DFT results

Task: estimate the AM05 result for InAlW2O8 [P-3m1].
Answer: volume 16.7 Å³/atom

Q: What does rMS-RPBEl give for trigonal W-Co-Ag compound W3Co4Ag [P3m1]?
A: The density of states within about 0.2 eV of the Fermi level is 0.861 states/eV per atom, the spin polarisation near the Fermi level is -33.32 % and the largest spin moment on one atom is 1.885 μB.

Task: estimate the PBEsol result for LiNbO3-type MgTiO3 [R3c] (+2% biaxial strain in the (0001) plane) (remark: doubtful).
Answer: electron effective mass 1.89 m_e

Task: estimate the r2SCAN result for orthorhombic Y-Pt-In-Ga compound Y2Pt10In3Ga [Amm2] (using the Y2Pt10Al3Ga cell parameters).
Answer: density of states within about 0.4 eV of the Fermi level 0.253 states/eV per atom

Task: estimate the r2SCAN result for tetragonal PbSSe4Zn4 [I-4m2].
Answer: formation energy -0.74 eV/atom

Task: estimate the HSE06 result for trigonal Ru-Co-Sn compound Ru3Co4Sn2 [P-3m1] (remark: not the ground state; doubtful: this method may have relaxed the cell to another structure than the given one).
Answer: magnetic moment 1.20 μB/atom

Task: estimate the LDA result for rhombohedral gold tin antimonide Au2SnSb2 [R-3m] ((0001) in-plane biaxial strain of +1.5%).
Answer: volume 23.1 Å³/atom

Task: estimate the r2SCAN+D3(BJ) result for C4H3As3 [Pc] (remark: doubtful).
Answer: hole mass (harmonic mean over directions) 2.889 m_e